Simulation summary

We ran EAM (force field) on AuCu3 [I4/mmm] (+4.5% uniaxial strain along [001], other dimensions held) and found that its energy relative to the unstrained cell is 17.84 meV/atom and its uniaxial stress, positive in tension is 9.304 GPa. We ran DFT-r2SCAN on PbCd3SeTe3 [Pmm2] (-0.5% biaxial strain in the (001) plane) and found that its energy relative to the unstrained cell is 0.217 meV/atom and its mean in-plane stress, positive in tension is -0.146 GPa. We ran DFT-r2SCAN on TaP [I41md] (-1.5% biaxial strain in the (100) plane) and found that its energy relative to the unstrained cell is 7.606 meV/atom and its mean in-plane stress, positive in tension is -5.347 GPa. We ran BLYP on Rh4CuAl5 [P4/mmm] (-2.4% biaxial strain in the (001) plane) and found that its energy relative to the unstrained cell is 14.12 meV/atom and its mean in-plane stress, positive in tension is -6.314 GPa. When V8Au [I4/mmm] (+2% uniaxial strain along [001], other dimensions held) is calculated with MACE-MPA-0 (machine-learned potential), the energy relative to the unstrained cell is 4.223 meV/atom and the uniaxial stress, positive in tension is 4.816 GPa. When RuIrO4 [Pmn2_1] (+1.2% biaxial strain in the (001) plane) is calculated with SevenNet-0 (machine-learned potential), the energy relative to the unstrained cell is 1.996 meV/atom and the mean in-plane stress, positive in tension is 2.542 GPa. When cubic Laves phase uranium dialuminide (+2.4% uniaxial strain along [001]) is calculated with PET-OMat-S (machine-learned potential), the energy relative to the unstrained cell is 6.133 meV/atom and the uniaxial stress, positive in tension is 4.166 GPa. We ran MACE-MPA-0 (machine-learned potential) on paramontroseite VO2 [Pnma] (-0.8% biaxial strain in the (010) plane) (remark: doubtful: it relaxed to a cell whose proportions differ from the given one's by over 8%) and found that its energy relative to the unstrained cell is 0.949 meV/atom and its mean in-plane stress, positive in tension is -1.672 GPa. We ran PET-OMat-S (machine-learned potential) on InBP2 [P3m1] (-1.5% biaxial strain in the (0001) plane) and found that its energy relative to the unstrained cell is 3.065 meV/atom and its mean in-plane stress, positive in tension is -1.597 GPa. We ran MEAM (force field) on Mn5Fe2Co3 [P4/mmm] (-1% biaxial strain in the (100) plane) and found that its energy relative to the unstrained cell is 0.512 meV/atom and its mean in-plane stress, positive in tension is -0.654 GPa. We ran MACE-MPA-0 (machine-learned potential) on RbKMoCl4Br2 [C2] (+2.4% uniaxial strain along [001]) and found that its energy relative to the unstrained cell is 0.691 meV/atom and its uniaxial stress, positive in tension is 0.270 GPa. When Ni7Si [Fm-3m] (-1.2% uniaxial strain along [111]) is calculated with SevenNet-l3i5 (machine-learned potential), the energy relative to the unstrained cell is 1.335 meV/atom and the uniaxial stress, positive in tension is -3.325 GPa. When La4ZnCdAs8 [I-42m] (+1.5% uniaxial strain along [100], other dimensions held) is calculated with PET-OMat-S (machine-learned potential), the energy relative to the unstrained cell is 2.192 meV/atom and the uniaxial stress, positive in tension is 1.832 GPa. We ran PET-OMat-S (machine-learned potential) on Ca2Ti2As2OCl2 [I4/mmm] (+1.5% biaxial strain in the (001) plane, other dimensions held) and found that its energy relative to the unstrained cell is 5.502 meV/atom and its mean in-plane stress, positive in tension is 2.893 GPa. When ordered In0.625Ga0.375Te [Pm] (+0.5% biaxial strain in the (001) plane) is calculated with DFT (LDA) (remark: doubtful), the energy relative to the unstrained cell is 0.372 meV/atom. When Nb5Ir7 [Pmm2] (+2.4% biaxial strain in the (001) plane) is calculated with PET-OMat-S (machine-learned potential), the energy relative to the unstrained cell is 23.33 meV/atom and the mean in-plane stress, positive in tension is 9.104 GPa. We ran EAM (force field) on MgFePd6 [P4/mmm] (+2% biaxial strain in the (001) plane) and found that its energy relative to the unstrained cell is 3.657 meV/atom and its mean in-plane stress, positive in tension is 1.769 GPa. When β-magnesium molybdate [C2/m] (+1.5% uniaxial strain along [100]) is calculated with SevenNet-l3i5 (machine-learned potential), the energy relative to the unstrained cell is 0.914 meV/atom and the uniaxial stress, positive in tension is 1.403 GPa. When Cu2CdGeTe4 [I-42m] (+1% uniaxial strain along [001]) is calculated with GAM, the energy relative to the unstrained cell is 0.254 meV/atom and the uniaxial stress, positive in tension is 0.311 GPa. When HfO2 (hafnium oxide) [Pmn2_1] (+1.12% shear strain between [100] and [010]) is calculated with DFT (LDA), the energy relative to the unstrained cell is 0.443 meV/atom and the shear stress is 1.177 GPa. We ran DFT-PBEsol on Hg2Mg5S4Se3 [R3m] (+1.5% biaxial strain in the (11-20) plane) and found that its energy relative to the unstrained cell is 2.506 meV/atom and its mean in-plane stress, positive in tension is 1.120 GPa. When Fe2Co2Pd3 [R3m] (+2.4% biaxial strain in the (0001) plane, other dimensions held) is calculated with MACE-MPA-0 (machine-learned potential), the energy relative to the unstrained cell is 15.20 meV/atom and the mean in-plane stress, positive in tension is 7.027 GPa. We ran DFT-PBEsol on Ga3AlPAs3 [Pmm2] (+1.5% uniaxial strain along [100]) and found that its energy relative to the unstrained cell is 1.683 meV/atom and its uniaxial stress, positive in tension is 1.689 GPa. We ran SevenNet-0 (machine-learned potential) on SrB2PtO6 [R-3] (-1.2% biaxial strain in the (0001) plane) and found that its energy relative to the unstrained cell is 2.164 meV/atom and its mean in-plane stress, positive in tension is -2.433 GPa.